DFT results

r²SCAN+rVV10 run on initially bare monoclinic HfO2(-111), after adsorbing 5.3 HBr per nm², 1.31 nm² cell (remark: a rebuilt layer, which a real surface needn't reach) finished: average Bader charge, before surface modification, on surface Hf atoms that receive 1 added Br = 2.69 e, mean Bader charge of surface Hf bonded to 1 added Br, after modification = 2.68 e, average initial length of the Hf–O back bonds left unbroken by the modification, for surface Hf atoms that bond to 1 added Br = 2.133 Å, average length of the unbroken Hf–O back bonds after surface modification, for surface Hf atoms with 1 added Br attached = 2.138 Å
r²SCAN+rVV10 run on originally bare AlN(10-10) in which 4.3 N per nm² were replaced by 3 Br apiece, 0.93 nm² supercell (remark: a rebuilt layer, which a real surface needn't reach) finished: mean Bader charge of lifted surface Al bonded to 4 Br from the added atoms, before modification = 2.50 e, final mean Bader charge on lifted surface Al with 4 bonds to added Br = 2.36 e